{"formula": "Fe2Ir3", "sg": "R-3m", "case": "dilute Ga solute", "xc": "r²SCAN", "enthalpy of solution of Ga [eV]": -0.71, "gallium solution energy E_sol at saturation [eV]": 0.26, "lattice volume change per dissolved gallium atom [Å^3]": 1.6}
{"formula": "ScNi2Ge3 (scandium nickel germanide)", "sg": "I4/mmm", "case": "Ga in dilute solid solution", "xc": "r²SCAN", "enthalpy of solution of Ga [eV]": -0.24, "gallium solution energy E_sol at saturation [eV]": 0.12, "lattice volume change per dissolved gallium atom [Å^3]": -0.4, "enthalpy of solution at saturation relative to that from the pure element [eV]": 0.36}
{"formula": "MgZr5N6 (magnesium zirconium nitride)", "sg": "C2/m", "case": "Ga in dilute solid solution", "xc": "r²SCAN", "enthalpy of solution of Ga [eV]": 1.57, "gallium solution energy E_sol at saturation [eV]": 1.85, "lattice volume change per dissolved gallium atom [Å^3]": -3.5}
{"formula": "Mn3FeSi4 (manganese iron silicide)", "sg": "R3", "case": "Ga in dilute solid solution", "xc": "r²SCAN", "enthalpy of solution of Ga [eV]": 0.39, "gallium solution energy E_sol at saturation [eV]": 0.44, "lattice volume change per dissolved gallium atom [Å^3]": 4.3, "enthalpy of solution at saturation relative to that from the pure element [eV]": 0.05}